First-principles data

crystal, system, functional, remark, "surface reaction barrier from the adsorbed reactant, E_act [eV]", ΔE‡ measured from the infinitely separated reactants [eV], ΔE‡_rev [eV], energetic span of the reaction path (largest rise from any state to a later one) [eV]
clean Ge(111)-2×2 with adatoms, "reaction Si2H6(g) → SiH3* + SiH3* (dissociative adsorption; SiH3 goes to the Ge adatom and SiH3 to the Ge rest atom) at an adatom and the nearest rest atom (bare Ge and bare Ge), 1.66 nm² cell", RPBE//r²SCAN+rVV10, r2SCAN+rVV10 missed its lab check on barriers, 0.90, 1.11, 1.64, 1.11